Task: estimate the mBEEF result for Al$_{3}$AgMn$_{2}$ in P4/mmm, tetragonal.
Answer: DOS within ~0.4 eV of E$_{F}$ 0.423 states/eV per atom, spin polarization near the Fermi level -12.31 % and maximum local spin moment 2.878 Bohr magnetons

Q: What does HSE06 give for a substitutional cadmium impurity at the aluminum site in CsCl-type AlPd (sublattice concentration 1/16)?
A: The DOS within ~0.4 eV of E$_{F}$ is 0.274 states/eV per atom.

Task: estimate the GGA-PBEsol result for AgNi$_{3}$CoNb in R3m, rhombohedral.
Answer: formation energy from the elements -0.13 eV/atom

Task: estimate the LDA result for In$_{2}$PdIrMg$_{4}$ in P$\bar{6}$m2, hexagonal.
Answer: DOS within ~0.2 eV of E$_{F}$ 0.488 states/eV per atom

Q: What does GGA-PBEsol give for Co$_{4}$TaHf$_{2}$Ge$_{2}$Si$_{2}$ in Imm2, orthorhombic?
A: The V/N is 13.6 Å³ per atom.

Q: What does PBEsol+DMFT give for a substitutional iron impurity at the titanium site in TiSn$_{2}$O$_{4}$ in P4$_{2}$/mbc, tetragonal (sublattice concentration 1/4)?
A: The largest long-lived d-shell local moment in the paramagnetic state is 4.708 Bohr magnetons and the maximum equal-time d-shell moment is 4.736 Bohr magnetons.

Q: What does r2SCAN+D4 give for the (100) surface plane of Au$_{2}$SrSiSe$_{4}$ in I222, orthorhombic (slab thickness = 16.4 Å)?
A: The surface energy σ is 0.56 J/m^2.

Task: estimate the HSE06 result for Se substituting for Te in stannite Cu2CdSiTe4 in I-42m (1 in 16) (remark: doubtful: it includes the strain energy of another functional's geometry).
Answer: substitution energy E$_{sub}$ -0.32 eV

Task: estimate the GGA-PBEsol result for the (0001) surface plane of Bi$_{2}$Ti$_{6}$N in P$\bar{3}$m1, trigonal (slab thickness = 19.2 Å).
Answer: DOS within ~0.2 eV of E$_{F}$ 1.214 states/eV per atom

Q: What does PBEsol+DMFT give for the (101) surface plane of Co$_{4}$LaCaP$_{4}$ in P4/mmm, tetragonal (slab thickness = 7.1 Å)?
A: The calculated VBM–CBM gap is 0.00 eV.

Task: estimate the HSE06 result for a neutral mercury vacancy defect (site 2 of 10) in ordered HgS$_{0.1}$Se$_{0.1}$Te$_{0.8}$ in P1, triclinic (40-atom cell, chemical potentials of the pure elements) (remark: doubtful: it includes the strain energy of another functional's geometry).
Answer: formation energy E$_{f}$ 1.94 eV

Task: estimate the PET-OMAD-S (machine-learned potential) result for the (010) surface plane of ordered PbSe$_{0.5}$Te$_{0.5}$ in C2/m, monoclinic (slab thickness = 11.1 Å).
Answer: surface energy σ 0.45 J/m^2

Task: estimate the GGA-PBEsol result for the (110) surface of MnFe3 in P4/mmm (3.9 Å film).
Answer: avg. NN distance r$_{NN}$ 2.415 angstrom, height difference between the highest and lowest nuclei in the film 3.563 angstrom and minimum interatomic distance 2.359 angstrom

Task: estimate the r2SCAN+rVV10 result for a neutral iodine vacancy defect in a sheet of MnCa$_{2}$I$_{6}$ (supercell of 36 atoms).
Answer: IP 3.24 eV

Q: What does r²SCAN give for a substitutional copper impurity at the magnesium site (10-fold site) in PtYMg$_{5}$ in Cmcm, orthorhombic (sublattice concentration 1/30)?
A: The substitution energy E$_{sub}$ is 0.44 eV.

Task: estimate the WC result for the (11$\bar{2}$0) surface plane of Ga$_{2}$Pd$_{4}$LaCa in P$\bar{6}$m2, hexagonal (slab thickness = 8.7 Å).
Answer: calculated VBM–CBM gap 0.00 eV

Q: What does GGA-PBEsol give for the (101) surface of Hf5Te4 in I4/m (7.0 Å film)?
A: The vacuum work function is 3.81 eV.

Q: What does GGA-PBEsol give for a substitutional manganese impurity at the niobium site in NbTa$_{2}$CrC$_{4}$ in R3m, rhombohedral (sublattice concentration 1/4)?
A: The substitution energy E$_{sub}$ is 2.28 eV.

Q: What does r²SCAN give for LiTiP2O7 in P21?
A: The calculated max. energy gap near E$_{F}$ is 3.257 eV and the calculated ε(lowest unoccupied) − ε(highest occupied) is 0.920 eV.

Q: What does r²SCAN give for a substitutional molybdenum impurity at the titanium site in cubic Al$_{3}$Ti (sublattice concentration 1/8)?
A: The DOS within ~0.4 eV of E$_{F}$ is 0.548 states/eV per atom.

Q: What does r²SCAN give for the (001) surface of Ni3Bi2Te2 in C2/m (11.5 Å film)?
A: The vacuum work function is 4.37 eV.

Task: estimate the HISS result for the (110) surface plane of Cu$_{4}$AgCo in P4mm, tetragonal (slab thickness = 3.7 Å) (remark: doubtful).
Answer: spin polarization near the Fermi level 0.39 %

Task: estimate the HSE12s+SOC result for the (001) surface of Ca3Pd2As4 in C2/m (16.1 Å film).
Answer: calculated VBM–CBM gap 0.00 eV

Task: estimate the GGA-PBEsol result for ordered FeSi$_{1.25}$Ge$_{0.75}$ in C2, monoclinic.
Answer: incompressibility 143 GPa

Q: What does vdW-DF-cx give for the (100) surface of PdAu4Ag3 in I4/mmm (4.0 Å film) (remark: doubtful)?
A: The vacuum work function is 4.93 eV.

Task: estimate the HSEsol result for the (100) surface plane of orthorhombic SnCdO$_{3}$ (slab thickness = 11.2 Å) (remark: doubtful: it includes the strain energy of another functional's geometry).
Answer: surface energy σ 1.34 J/m^2

Task: estimate the r2SCAN+D4 result for a substitutional chlorine impurity at the sulfur site (site 3 of 6) in Zn$_{3}$Cd$_{2}$MgS$_{6}$ in P3m1, trigonal (sublattice concentration 1/24) (remark: doubtful: it includes the strain energy of another functional's geometry).
Answer: substitution energy E$_{sub}$ 1.10 eV

Task: estimate the GGA-PBEsol result for In2GeSTe2 in I4mm.
Answer: unit-cell parameter a 4.183 angstrom and cell length c 17.65 angstrom

Task: estimate the v2-sregTM result for a substitutional mercury impurity at the silver site in CdAg$_{2}$Ca$_{5}$ in Fmmm, orthorhombic (sublattice concentration 1/8).
Answer: DOS within ~0.4 eV of E$_{F}$ 0.729 states/eV per atom

Q: What does SevenNet-0 (machine-learned potential) give for CoTi$_{3}$ in Imm2, orthorhombic (remark: doubtful: it relaxed to a cell whose proportions differ from the given one's by over 8%)?
A: The formation energy from the elements is -0.25 eV/atom.

Q: What does r²SCAN give for a substitutional tin impurity at the gallium site in Ga$_{2}$Ru$_{2}$Sc in P4/mbm, tetragonal (sublattice concentration 1/12)?
A: The DOS within ~0.4 eV of E$_{F}$ is 0.403 states/eV per atom.

Task: estimate the r2SCAN-L result for a beryllium substitutional in Al in I4/mmm, tetragonal (sublattice concentration 1/36) (remark: doubtful: it includes the strain energy of another functional's geometry).
Answer: substitution energy E$_{sub}$ 0.62 eV